Calculated properties

According to HSE06, ordered AgAsSe$_{0.5}$S$_{2.5}$ [#8] (under an applied pressure of 3 GPa) has a density of states within about 0.2 eV of the Fermi level of 0.302 states/eV per atom.